Computed values

We ran HSE06 on interstitial C near the interface of SiO2 with the polar 4H-SiC faces, (0001) and (000-1) (0.7 Å into the 4H-SiC from interface 2, the C face, (000-1), of 4H-SiC against SiO2, bonded to 1 C + 3 Si at charge +2, bonded to 1 C + 1 H + 2 Si at charge -2) (remark: one site in one model; the defect moves or rebonds away from this site; its depth differs with its charge; this method missed its lab check) and found that its transition level above valence band of 4H-SiC (0/-1) is 2.57 eV, its transition level below conduction band of 4H-SiC (0/-1) is 0.56 eV, its transition level above valence band of amorphous SiO2 (0/-1) is 4.93 eV and its transition level below conduction band of amorphous SiO2 (0/-1) is 2.55 eV.